We ran HSE on Ca2AgGaTe4 in I-42m and found that its calculated energy band gap is 2.15 eV.
We ran HSEsol on tetragonal NaCsTe in P4/nmm, no. 129 and found that its calculated energy band gap is 2.83 eV.
When tetragonal Ti6NiN4 in I4/mmm, no. 139 is calculated with r²SCAN, the calculated energy band gap is 0.00 eV.
We ran r²SCANh on Al32Ge15SiS16 in P-4 and found that its calculated energy band gap is 1.91 eV.
We ran HSE on Ba4AgAuO6 in Cmcm and found that its calculated energy band gap is 3.05 eV.
Experiment gives BiCuS2 (Pnma) a band gap of 1.65 eV (approximate value). When BiCuS2 in Pnma is calculated with HSE, the calculated energy band gap is 1.30 eV.
When AgC4N3 in Ima2 is calculated with DD-RSH-CAM with spin-orbit coupling, the calculated energy band gap is 6.25 eV.
We ran HSE on monoclinic Lu7Y8RuO32 in Cm, no. 8 and found that its calculated energy band gap is 2.87 eV.
We ran HSE on NaMoN2 in Pbca and found that its calculated energy band gap is 0.00 eV.
When CdAl4As4S in R3m is calculated with HSE, the calculated energy band gap is 2.26 eV.
We ran G0W0 with spin-orbit coupling on Ga2SnTe in I-42d and found that its calculated energy band gap is 0.48 eV.
Measurements on Al2O3 (R-3c) find a band gap of 8.8 eV (α (sapphire)). When sapphire (Al2O3) is calculated with HSE, the calculated energy band gap is 8.14 eV.